V2Ni (Fmmm) ((010) in-plane biaxial strain of +1%) was studied in HSE06, where its density of states within about 0.2 eV of the Fermi level equals 0.692 states/eV per atom, its mean Fermi velocity equals 4.461 10⁵ m/s, its energy relative to the unstrained cell equals 2.472 meV/atom and its mean in-plane stress, positive in tension equals 3.207 GPa.